With r²SCAN molecular dynamics, we obtain for one impact of a neutral 35 eV Ar atom on bare W(110) surface (θ = 0° from the surface normal, impact parameter b = 0.87 Å (W, top layer) and 0.84 Å (W, depth 2.1 Å), T_slab = 0 K, depth = 0 at the topmost host atom, negative above) (remark: one trajectory, not a mean) a distance between the projectile and the closest atom at time 1 fs of 4.26 angstrom, a distance between the projectile and the closest atom at time 6 fs of 3.63 angstrom, a distance between the projectile and the closest atom at time 11 fs of 3.00 angstrom, a distance between the projectile and the closest atom at time 16 fs of 2.39 angstrom, a distance between the projectile and the closest atom at time 21.3 fs of 1.81 angstrom and a distance between the projectile and the closest atom at time 26.4 fs of 1.52 angstrom.
Calculations on one impact of a neutral 14.3 eV Xe atom on bare Pt(111) surface (θi = 45° from the normal, impact parameters b1 = 1.08 Å and b2 = 1.87 Å (both top-layer Pt), Ts = 0 K, depth = 0 at the topmost host atom, negative above) with r²SCAN molecular dynamics (remark: one trajectory, not a mean) yield a distance between the projectile and the closest atom at time 90.7 fs of 2.02 angstrom, a distance between the projectile and the closest atom at time 94.8 fs of 2.02 angstrom, a distance between the projectile and the closest atom at time 133.6 fs of 2.61 angstrom, a distance between the projectile and the closest atom at time 173.5 fs of 3.00 angstrom, a distance between the projectile and the closest atom at time 232.6 fs of 4.14 angstrom and a distance between the projectile and the closest atom at time 272.2 fs of 4.66 angstrom.